Simulation summary

- SnIn<sub>2</sub>GeP<sub>4</sub> (space group #42), -3% (001) biaxial strain: r²SCAN cell length a 7.723 Å, b lattice parameter 9.111 Å, unit-cell edge length c 10.75 Å, density 4.783 g cm⁻³, average nearest-neighbor distance 2.410 Å, shortest bond length from Ge to its first coordination sphere 2.297 Å
- Y2Sc2O (space group P4/mmm), at 6 GPa: r²SCAN cell length a 4.911 Å, unit-cell edge length c 4.210 Å, density 4.639 g cm⁻³, average nearest-neighbor distance 2.471 Å, shortest bond length from O to its first coordination sphere 2.105 Å, longest O–neighbour distance in the first coordination sphere 2.105 Å